[rev-vdW-DF2//r2SCAN+rVV10] initially bare 4H-SiC(112̄0) after adsorption of 14.9 F per nm², removal of one surface atom as SiF3(g), 1.07 nm² cell (remark: not checked against measurements; a rebuilt layer, which a real surface needn't reach; an upper bound): removal energy (at the easiest site found, with any ligands taken from the surface) = 3.30 eV